Computed values

molybdenum (space group Im-3m), free-standing (110) slab, 2.9 nm thick,, slab of 13 atomic layers, ordered N adlayer (7.1 atoms/nm²) on the top surface | DFT-r2SCAN (remark: not checked against measurements) | adsorption energy per N atom (against ½ N2, negative if bound, without zero-point energy): -1.66 eV
elemental ruthenium (space group P6₃/mmc), free-standing (0001) slab, 1.71 nm thick,, slab of 8 atomic layers, ordered N adlayer (7.9 atoms/nm²) on the top surface | RPBE on rescaled r2SCAN geometries (remark: not checked against measurements) | adsorption energy per N atom (against ½ N2, negative if bound, without zero-point energy): -0.29 eV
nickel monosilicide (space group Pnma), free-standing (100) slab, 0.77 nm thick,, atomic layers: 12, termination: Si on Ni (both surfaces), as-cut outer layer spacing: 0.87 Å, adsorbate: N (ordered, top surface), coverage: 5.4 atoms/nm² | PBEsol on rescaled r2SCAN geometries (remark: not checked against measurements; partly reconstructed from the ideal cut) | adsorption energy per N atom (against ½ N2, negative if bound, without zero-point energy): -0.29 eV
Rh (space group Fm-3m), free-standing 0.76 nm thick (100) film, 4 atomic layers, with 6.9 N atoms/nm² adsorbed in an ordered layer on the top face | RPBE on rescaled r2SCAN geometries (remark: not checked against measurements) | adsorption energy per N atom (against ½ N2, negative if bound, without zero-point energy): -0.30 eV
cobalt disilicide (space group Fm-3m), free-standing (100) slab, 1.24 nm thick,, thickness 9 atomic layers, two Si-terminated surfaces, plus an ordered top-side N adlayer, areal density 7.1 at./nm² | PBEsol on rescaled r2SCAN geometries (remark: not checked against measurements) | adsorption energy per N atom (against ½ N2, negative if bound, without zero-point energy): -1.03 eV
IrAl (space group Pm-3m), free-standing 0.64 nm thick (110) film, 3 atomic layers, with 7.9 N atoms/nm² adsorbed in an ordered layer on the top face | DFT-r2SCAN (remark: not checked against measurements; the adsorbed layer is unstable against desorbing as molecules) | adsorption energy per N atom (against ½ N2, negative if bound, without zero-point energy): 0.63 eV
CoAl (space group Pm-3m), free-standing 1.2 nm thick (110) film, 6 atomic layers, with 8.9 N atoms/nm² adsorbed in an ordered layer on the top face | RPBE on rescaled PBEsol geometries (remark: not checked against measurements) | adsorption energy per N atom (against ½ N2, negative if bound, without zero-point energy): 0.57 eV
molybdenum monophosphide (space group P-6m2), free-standing (10-10) slab, 0.84 nm thick,, non-symmetric slab, 6 layers of atoms, phosphorus-terminated upper face decorated with ordered nitrogen adatoms at an areal density of 9.7 nm⁻² | PBEsol on rescaled r2SCAN geometries (remark: not checked against measurements) | adsorption energy per N atom (against ½ N2, negative if bound, without zero-point energy): 0.73 eV
Ta (space group Im-3m), free-standing 0.7 nm thick (110) film, 3 atomic layers, with 6.5 N atoms/nm² adsorbed in an ordered layer on the top face | PBEsol on rescaled r2SCAN geometries (remark: not checked against measurements) | adsorption energy per N atom (against ½ N2, negative if bound, without zero-point energy): -2.32 eV
rhodium aluminide (space group Pm-3m), free-standing (110) slab, 1.05 nm thick,, slab of 5 atomic layers, ordered N adlayer (8 atoms/nm²) on the top surface | RPBE on rescaled r2SCAN geometries (remark: not checked against measurements) | adsorption energy per N atom (against ½ N2, negative if bound, without zero-point energy): 0.93 eV
nickel monoaluminide (space group Pm-3m), free-standing (110) slab, 3.04 nm thick,, slab of 15 atomic layers, ordered N adlayer (8.6 atoms/nm²) on the top surface | RPBE on rescaled r2SCAN geometries (remark: not checked against measurements) | adsorption energy per N atom (against ½ N2, negative if bound, without zero-point energy): 0.65 eV